Calculated properties

Pb4As2O in I4mm / DFT (LDA) (remark: without LO-TO splitting) / highest-frequency Γ mode without LO–TO splitting: 306 cm⁻¹
tetragonal intermetallic FeNiCu2 in I-4m2, #119 / DFT (LDA) (remark: without LO-TO splitting) / highest-frequency Γ mode without LO–TO splitting: 291 cm⁻¹